{"compound": "Zn3IrLa", "space_group": "Cmcm", "method": "r2SCAN", "electronic DOS at the Fermi energy [per eV per atom]": 0.47}
{"compound": "SnPt2Y", "space_group": "Cmcm", "method": "r2SCAN", "electronic DOS at the Fermi energy [per eV per atom]": 0.31}
{"compound": "Al2Th2C3", "space_group": "Pnnm", "method": "r2SCAN", "electronic DOS at the Fermi energy [per eV per atom]": 0.060}
{"compound": "Ag4InP10", "space_group": "R3m", "method": "r2SCAN", "electronic DOS at the Fermi energy [per eV per atom]": 0.35}
{"compound": "Sc4SiPTe2", "space_group": "P2/m", "method": "r2SCAN", "electronic DOS at the Fermi energy [per eV per atom]": 0.33}
{"compound": "AlPt2Mg", "space_group": "Fm-3m", "method": "r2SCAN", "electronic DOS at the Fermi energy [per eV per atom]": 0.37}
{"compound": "Al6Cu5Mn", "space_group": "Immm", "method": "r2SCAN", "electronic DOS at the Fermi energy [per eV per atom]": 0.22}
{"compound": "Sc2YTe4", "space_group": "C2/m", "method": "r²SCAN+rVV10", "electronic DOS at the Fermi energy [per eV per atom]": 0.51}